Calculated properties

Calculations on C6H6/TiN(100), N/Ti-terminated surface (1.07 nm² cell) with optB88-vdW//rev-vdW-DF2 (remark: not checked against measurements) yield a coverage-averaged adsorption energy at 0.9/nm², per adsorbate, negative when stable of -0.77 eV, a coverage-averaged adsorption energy at 1.9/nm², per adsorbate, negative when stable of -0.79 eV and a coverage-averaged adsorption energy at 2.8/nm², per adsorbate, negative when stable of -0.81 eV.